Al1 O5 Sc1 Sr2 (Ima2); r2SCAN; Sc quadrupolar coupling constant CQ (absolute value) 34.1 MHz; highest ν_NQR(Sc) 7.23 MHz; electric field gradient Vzz at Al -2.69 ×10²¹ V/m²; EFG asymmetry (Al) 0.15; Al quadrupolar coupling constant CQ (absolute value) 9.53 MHz; highest ν_NQR(Al) 2.85 MHz
NbMn4Fe (F-43m); r2SCAN; Mn quadrupolar coupling constant CQ (absolute value) 18.4 MHz; highest ν_NQR(Mn) 5.26 MHz; electric field gradient Vzz at Fe 2.07 ×10²¹ V/m²; EFG asymmetry (Fe) 0.00
Al6 Ba2 Ga3 (P-62m); r2SCAN; Ga quadrupolar coupling constant CQ (absolute value) 4.55 MHz; highest ν_NQR(Ga) 2.39 MHz
B6 Ca1 O18 Sn1 Sr6 (R-3); r2SCAN; B quadrupolar coupling constant CQ (absolute value) 2.60 MHz; highest ν_NQR(B) 1.33 MHz
La1 N2 Ta1 (Pnma); r2SCAN; Ta quadrupolar coupling constant CQ (absolute value) 1237 MHz; highest ν_NQR(Ta) 265 MHz
Bi2 Mo1 Ti8 (C2/m); r2SCAN; Bi quadrupolar coupling constant CQ (absolute value) 145 MHz; highest ν_NQR(Bi) 23.9 MHz
Ba3SrLa2Te6 (C2/m); r²SCAN+rVV10; La quadrupolar coupling constant CQ (absolute value) 3.94 MHz; highest ν_NQR(La) 0.843 MHz
Cl3 Cr1 F1 Rb2 (Immm); r²SCAN+U+rVV10; Cr quadrupolar coupling constant CQ (absolute value) 32.0 MHz; highest ν_NQR(Cr) 16.1 MHz; electric field gradient Vzz at F 11.6 ×10²¹ V/m²; EFG asymmetry (F) 0.04
Cr1 Mo1 P2 (P63/mmc); r2SCAN; Cr quadrupolar coupling constant CQ (absolute value) 11.1 MHz; highest ν_NQR(Cr) 5.67 MHz; electric field gradient Vzz at P -0.72 ×10²¹ V/m²; EFG asymmetry (P) 0.67
Cs2 F5 Ga1 (P4/mmm); r2SCAN; Ga quadrupolar coupling constant CQ (absolute value) 37.8 MHz; highest ν_NQR(Ga) 18.9 MHz
Al2 As2 O9 Rb2 (P-1); r2SCAN; Al quadrupolar coupling constant CQ (absolute value) 8.64 MHz; highest ν_NQR(Al) 2.59 MHz; electric field gradient Vzz at As -10.6 ×10²¹ V/m²; EFG asymmetry (As) 0.10; As quadrupolar coupling constant CQ (absolute value) 80.1 MHz; highest ν_NQR(As) 40.1 MHz
Co1 Sb1 Se1 (P213); r2SCAN; Sb quadrupolar coupling constant CQ (absolute value) 511 MHz; highest ν_NQR(Sb) 153 MHz; electric field gradient Vzz at Se 7.58 ×10²¹ V/m²; EFG asymmetry (Se) 0.00
Ti5 V1 Zn2 (I4/mmm); r2SCAN; Zn quadrupolar coupling constant CQ (absolute value) 16.0 MHz; highest ν_NQR(Zn) 4.80 MHz
Cu3 Ni2 Ti2 (C2/m); r2SCAN; Ni quadrupolar coupling constant CQ (absolute value) 10.5 MHz; highest ν_NQR(Ni) 6.03 MHz
La2Pd4AlSi3 (P-4m2); r2SCAN; Al quadrupolar coupling constant CQ (absolute value) 5.79 MHz; highest ν_NQR(Al) 1.74 MHz
As2 Bi2 Ca3 Pd4 (P-3m1); r2SCAN; As quadrupolar coupling constant CQ (absolute value) 16.2 MHz; highest ν_NQR(As) 8.08 MHz
Ca1 N1 Sr1 (P21/m); r²SCAN+rVV10; Ca quadrupolar coupling constant CQ (absolute value) 1.52 MHz; highest ν_NQR(Ca) 0.307 MHz; electric field gradient Vzz at N 1.13 ×10²¹ V/m²; EFG asymmetry (N) 0.06; N quadrupolar coupling constant CQ (absolute value) 0.559 MHz; highest ν_NQR(N) 0.427 MHz
BaIr2GaAs (I4mm); r2SCAN; Ga quadrupolar coupling constant CQ (absolute value) 23.8 MHz; highest ν_NQR(Ga) 11.9 MHz; electric field gradient Vzz at As -0.65 ×10²¹ V/m²; EFG asymmetry (As) 0.00; As quadrupolar coupling constant CQ (absolute value) 4.91 MHz; highest ν_NQR(As) 2.45 MHz
ScMn6AlGe5 (P-6m2); r2SCAN; Mn quadrupolar coupling constant CQ (absolute value) 43.9 MHz; highest ν_NQR(Mn) 12.6 MHz; electric field gradient Vzz at Al -5.25 ×10²¹ V/m²; EFG asymmetry (Al) 0.00; Al quadrupolar coupling constant CQ (absolute value) 18.6 MHz; highest ν_NQR(Al) 5.58 MHz
SrGaO(BO3) (Pccn); r2SCAN; Ga quadrupolar coupling constant CQ (absolute value) 9.94 MHz; highest ν_NQR(Ga) 5.59 MHz; electric field gradient Vzz at B 2.55 ×10²¹ V/m²; EFG asymmetry (B) 0.29; B quadrupolar coupling constant CQ (absolute value) 2.50 MHz; highest ν_NQR(B) 1.27 MHz
Ga2 La1 Mg5 (Immm); r2SCAN; Ga quadrupolar coupling constant CQ (absolute value) 5.57 MHz; highest ν_NQR(Ga) 2.79 MHz
Ni8Al2As (Immm); r2SCAN; As quadrupolar coupling constant CQ (absolute value) 76.4 MHz; highest ν_NQR(As) 38.2 MHz
Br6 In1 Pu2 (P-31m); r²SCAN+U; Br quadrupolar coupling constant CQ (absolute value) 65.6 MHz; highest ν_NQR(Br) 33.7 MHz
BaMg4Ga (Pmma); r2SCAN; Ga quadrupolar coupling constant CQ (absolute value) 15.3 MHz; highest ν_NQR(Ga) 7.72 MHz
K1 Na3 Se6 Zr2 (C2/m); r²SCAN+rVV10; Zr quadrupolar coupling constant CQ (absolute value) 5.34 MHz; highest ν_NQR(Zr) 1.60 MHz
CsFe4HC13O13 (Cc); r²SCAN+rVV10; H quadrupolar coupling constant CQ (absolute value) 0.049 MHz; highest ν_NQR(H) 0.045 MHz
Ca3 Hf2 P6 Zr1 (C2/m); r2SCAN; Zr quadrupolar coupling constant CQ (absolute value) 7.16 MHz; highest ν_NQR(Zr) 2.15 MHz
Ge4 Mg1 Ru1 (I4/mcm); r2SCAN; Ru quadrupolar coupling constant CQ (absolute value) 6.89 MHz; highest ν_NQR(Ru) 2.07 MHz; electric field gradient Vzz at Ge 6.39 ×10²¹ V/m²; EFG asymmetry (Ge) 0.98; Ge quadrupolar coupling constant CQ (absolute value) 30.3 MHz; highest ν_NQR(Ge) 4.63 MHz
Eu1 H4 Mg1 Ni1 (P213); r2SCAN; Mg quadrupolar coupling constant CQ (absolute value) 12.1 MHz; highest ν_NQR(Mg) 3.64 MHz; electric field gradient Vzz at Ni -3.15 ×10²¹ V/m²; EFG asymmetry (Ni) 0.00; Ni quadrupolar coupling constant CQ (absolute value) 12.3 MHz; highest ν_NQR(Ni) 6.16 MHz
C3H10NBr (P21/m); r²SCAN+rVV10; Br quadrupolar coupling constant CQ (absolute value) 43.4 MHz; highest ν_NQR(Br) 21.8 MHz
Pt4 Sc1 Sn3 Sr2 (P-4m2); r2SCAN; Sc quadrupolar coupling constant CQ (absolute value) 15.7 MHz; highest ν_NQR(Sc) 3.36 MHz
F1 La1 S1 (P-6m2); r2SCAN; S quadrupolar coupling constant CQ (absolute value) 1.68 MHz; highest ν_NQR(S) 0.842 MHz; electric field gradient Vzz at F -4.71 ×10²¹ V/m²; EFG asymmetry (F) 0.00